DFT results

Calculations on a (001)-oriented U2Mo3Si4 surface (space group P2_1/c, monoclinic) (a half-occupied layer of Mo termination above 2 Si, U, Mo, U, 2 Si, 2 Mo and 2 Si) with r²SCAN yield an outer atoms move out from slab middle (Mo) of -0.56 Å. Calculations on the (001) surface of K6Co2O7 (space group P21/c) (ending in O over K and CoO) with r2SCAN+U yield an outer atoms move out from slab middle (O) of -0.05 Å. With r²SCAN, we obtain for a (100)-oriented MgCu2-type BaRh2 surface (a half-occupied layer of Rh termination above Ba) an outer atoms move out from slab middle (Rh) of -0.50 Å. With r²SCAN, we obtain for the (100) surface of V5Sb4 (space group I4/m) (ending in Sb over V) an outer atoms move out from slab middle (Sb) of 0.04 Å. With r²SCAN, we obtain for a (0001)-oriented YZrAs2 surface (space group R-3m, rhombohedral) (a half-occupied layer of Y termination above As) an outer atoms move out from slab middle (Y) of -0.35 Å. With r²SCAN, we obtain for a (11-2)-oriented ordered Y3PSe1.5S0.5 surface (space group C2/m, monoclinic) (Y6P2Se3S termination above Y6P2Se3S) an outer atoms move out from slab middle (Se) of 0.15 Å, an outer atoms move out from slab middle (P) of 0.10 Å and an outer atoms move out from slab middle (S) of 0.04 Å. With r²SCAN, we obtain for the (10-11) surface of Cr6C2N (space group P-31m) (ending in Cr over Cr and C) an outer atoms move out from slab middle (Cr) of 0.02 Å. With r²SCAN, we obtain for a (010)-oriented TiSnO4 surface (space group Cm, monoclinic) (O termination above TiSnO2) an outer atoms move out from slab middle (O) of 0.03 Å. Calculations on the (0001) surface of YScO3 (space group R-3) (ending in Y over 3 O) with r²SCAN yield an outer atoms move out from slab middle (Y) of -0.34 Å. With r²SCAN, we obtain for a (110)-oriented rutile magnesium fluoride surface (F termination above Mg2F2) an outer atoms move out from slab middle (F) of 0.02 Å. With r²SCAN, we obtain for a (001)-oriented gallium tantalate surface (space group C2/m, monoclinic) (O termination above O and GaO) an outer atoms move out from slab middle (O) of -0.07 Å. With r²SCAN, we obtain for a (101)-oriented Nb2RhPt surface (space group I4/mmm, tetragonal) (a half-occupied layer of Rh termination above Nb) an outer atoms move out from slab middle (Rh) of -0.22 Å. With r²SCAN, we obtain for a (110)-oriented marcasite-type ruthenium diphosphide surface (space group Pnnm, orthorhombic) (P termination above P and 2 Ru) an outer atoms move out from slab middle (P) of -0.59 Å. Calculations on a (001)-oriented ordered In0.5Al0.5Cl2 surface (space group Pnma, orthorhombic) (2 Cl termination above In, Al and Cl) with r2SCAN+rVV10 yield an outer atoms move out from slab middle (Cl) of -0.13 Å. Calculations on the (10-1) surface of α-SnF2 (space group C2/c) (ending in F over Sn) with r²SCAN yield an outer atoms move out from slab middle (F) of -0.81 Å. Calculations on a (100)-oriented Ca2Ru3O8 surface (space group C2/m, monoclinic) (Ca termination above 2 O) with r²SCAN yield an outer atoms move out from slab middle (Ca) of -0.57 Å. Calculations on a (100)-oriented PtPb3Bi surface (space group P4_2/mnm, tetragonal) (Bi termination above Pb) with r2SCAN+rVV10 yield an outer atoms move out from slab middle (Bi) of -0.01 Å. With r²SCAN, we obtain for the (100) surface of PbTeO3 (space group P41) (ending in O over O and Pb2Te2) an outer atoms move out from slab middle (O) of -0.29 Å. Calculations on the (110) surface of BaAl2Te4 (space group P4/nbm) (ending in half a plane of Ba over Te) with r2SCAN+rVV10 yield an outer atoms move out from slab middle (Ba) of -0.56 Å. Calculations on a (001)-oriented Sn2MoO6 surface (space group P4_2/mnm, tetragonal) (SnO2 termination above MoO2) with r2SCAN+U yield an outer atoms move out from slab middle (O) of -0.38 Å and an outer atoms move out from slab middle (Sn) of 0.17 Å. With r²SCAN, we obtain for the (010) surface of La6Mg5Ga (space group Cmmm) (ending in Mg over Mg and 2 La) an outer atoms move out from slab middle (Mg) of 0.29 Å. Calculations on the (110) surface plane of pinchite (Hg5O4Cl2) (Cl termination above a half-occupied layer of Hg, 2 O, Hg and Hg3O2) with r²SCAN yield an outer atoms move out from slab middle (Cl) of 0.22 Å. With r2SCAN+rVV10, we obtain for a (10-11)-oriented Sr5Bi3 surface (space group P6_3/mcm, hexagonal) (a half-occupied layer of Sr termination above Bi) an outer atoms move out from slab middle (Sr) of -0.47 Å. Calculations on a (100)-oriented K3Os(SO2)(CN)4·H2O surface (space group P-1, triclinic) (a half-occupied layer of K termination above H) with r2SCAN+rVV10 yield an outer atoms move out from slab middle (K) of -0.12 Å.